Calculated properties

At the PBEsol level, Sr2Zn4SnSi3 (space group P-4m2) shows a calculated band gap of 0.00 eV. At the BEEF-vdW level, the (100) surface of SrZn3 (space group C2/m) (10.6 Å film) shows a calculated band gap of 0.00 eV. According to PBEsol, the (010) surface plane of KZrSe2F (space group No. 11) (5.7 Å thick film) has a calculated band gap of 0.90 eV. According to HSE06, lithium europium oxide (LiEuO2) (space group No. 62) (remark: doubtful) has a calculated band gap of 3.37 eV.